Simulation summary

crystal	symmetry	system	method	remark	result
Ni4Si4SrZr	P4mm	-	SevenNet-l3i5 (machine-learned potential)	-	elastic tensor component C44 47.83 GPa; νH 0.333; longitudinal sound velocity vl (polycrystalline) 5.128 km s⁻¹; speed of sound (shear waves, polycrystal) 2.568 km s⁻¹; Debye temperature (elastic) 348.9 K
ordered Sc0.5In0.5N	P-4m2	-	GGA-PBE	-	volume 15.3 Å³/atom
chalcopyrite InLiS2	I-42d	-	GGA-PBEsol	-	Debye temperature (elastic) 253.3 K
Na2O2Pt	Immm	+1.2% equibiaxial strain in (001)	TPSS	doubtful	reciprocal of the direction-averaged inverse hole effective mass 2.375 mₑ
Zr2CN	Pnnm	-	DFT-LDA	-	electronic DOS in a window of about ±0.4 eV centered on the Fermi energy 0.344 states/eV per atom
Mg3Sb2	P-3m1	-3% equibiaxial strain in (10-10)	SevenNet-0+D3(BJ) (machine-learned potential)	-	E_strain 8.596 meV/atom; average in-plane stress (σxx + σyy)/2 (tensile > 0) -1.857 GPa
CrN	I4/mmm	[110], [001] shear strain component = +0.75%	DFT-LDA	doubtful	electronic DOS in a window of about ±0.4 eV centered on the Fermi energy 0.784 states/eV per atom
CoMnSe	F-43m	-	DFT-LDA	-	electronic DOS in a window of about ±0.2 eV centered on the Fermi energy 0.548 states/eV per atom; average Fermi velocity 2.941 10⁵ m/s; spin polarisation of the electronic states near the Fermi level 99.06 %; maximum local spin moment 3.648 μ_B